Nd2Mo3O12 (C2/c): calculated and measured properties

Density. Calculations give 5.16 g/cm³ with DFT (r2SCAN) and 5.11 g/cm³ with hybrid DFT (HSE06). Experiment gives 5.14 g/cm³.